Simulation summary

* TiPbO3 (P2_1/m): GGA-PBEsol (remark: without LO-TO splitting) top optical phonon 797 cm⁻¹ [lab value: TiPbO3 (tetragonal, P4mm): highest zone-centre phonon 794 cm⁻¹ (single crystal, A1(LO3) mode, Raman)]
* Zn3SnSSe3 (P3m1): GGA-PBEsol (remark: without LO-TO splitting) top optical phonon 277 cm⁻¹